Calculated properties

We ran DFT (PBEsol) on a Fe_Pd center in Pt-Pd-Ag compound PtPd6Ag [No. 225] (1 in 24) and found that its energy of substitution is -0.38 eV.
When an Au_Pd center (next to 10 Pd and 2 Sn) in Pd-Sn compound Pd5Sn [No. 155] (1 in 20) is calculated with DFT (PBEsol), the energy of substitution is 0.09 eV.
When a Br_O center in rutile SnO2 [No. 136] (1 in 16) is calculated with BEEF-vdW (remark: doubtful: it includes the strain energy of another functional's geometry), the energy of substitution is 4.28 eV.
We ran r2SCAN+D3(BJ) on a Na_Ge center (site 2 of 3) in iridium germanide (IrGe4) [No. 152] (1 in 24) and found that its energy of substitution is 1.05 eV.
When a Cl_O center (1-fold site) in SrCaS2O8 [No. 164] (1 in 24) is calculated with DFT (PBEsol), the energy of substitution is 3.07 eV.
We ran r2SCAN meta-GGA on a Sc_Yb center in Yb-Hg compound YbHg2 [No. 191] (1 in 12) and found that its energy of substitution is 0.65 eV.
We ran r2SCAN+rVV10 on Ni substituting for Ru in WMoRu3Co3 [P-6m2] (1 in 9) and found that its energy of substitution is -0.15 eV.
We ran DFT (PBEsol) on a Nb_Ta center in Sc-Ta-Fe compound ScTaFe4 [No. 216] (1 in 4) and found that its energy of substitution is 0.12 eV.
We ran HSE06 hybrid DFT on a Re_Hf center in hafnium germanide (Hf2Ge) [No. 140] (1 in 16) (remark: doubtful: it includes the strain energy of another functional's geometry) and found that its energy of substitution is 1.60 eV.
When an In_Mg center in magnesium rhodium antimonide (MgRhSb) [No. 216] (1 in 8) is calculated with r2SCAN+D3(BJ), the energy of substitution is 0.40 eV.
We ran HSE06 hybrid DFT on a Bi_Te center (site 5 of 6) in ordered Cd0.375Zn0.625Te [No. 25] (1 in 16) (remark: doubtful) and found that its energy of substitution is 2.23 eV.
When Pt substituting for Ir in Sc4IrBi2 [C2/c] (1 in 4) is calculated with DFT-LDA (remark: doubtful: it includes the strain energy of another functional's geometry), the energy of substitution is -0.43 eV.